DFT results

- pristine m-HfO₂(1̄11), ordered monolayer of the alcohol C10H5F17O (R-OH → RO* + H*, R = 1H,1H,2H,2H-perfluorodecyl, H* on a surface anion), Γ = 3.44 molecules nm⁻², 3/cell: BEEF-vdW on rev-vdW-DF2 geometries (remark: this kind of calculation missed its lab check; such changes were mostly too negative; protons moved, so the layer isn't quite the equation's product) WF shift vs. uncoated substrate (flat-band vacuum-level step) 0.18 eV
- clean molybdenum (110) surface, ordered monolayer of the carboxylic acid C11H5F17O2 (R-COOH → RCOO* + ½ H2, R = 1H,1H,2H,2H-perfluorodecyl), Γ = 2.86 molecules nm⁻², 1/cell: r2SCAN+rVV10 on rev-vdW-DF2 geometries (remark: this kind of calculation missed its lab check; such changes were mostly too negative; a carboxylate has bent over, and binds through its carbon too) work function shift ΔΦ on coating 0.63 eV
- bare TiN(100), ordered monolayer of the carboxylic acid C3H6O2 (R-COOH → RCOO* + ½ H2, R = ethyl), 4.48 molecules per nm², 2 per cell: BEEF-vdW on rev-vdW-DF2 geometries (remark: this kind of calculation missed its lab check; such changes were mostly too negative) work function shift ΔΦ on coating 0.26 eV
- bare (0001) surface of α-Al₂O₃, ordered monolayer of the phosphonic acid C18H39O3P (R-PO(OH)2 → RPO3H* + H*, R = octadecyl, H* on a surface anion), Γ = 2.56 molecules nm⁻², 1/cell: r2SCAN+rVV10 on rev-vdW-DF2 geometries (remark: this kind of calculation missed its lab check; such changes were mostly too negative; protons moved, so the layer isn't quite the equation's product; includes a rearrangement of the surface) WF shift vs. uncoated substrate (flat-band vacuum-level step) -0.25 eV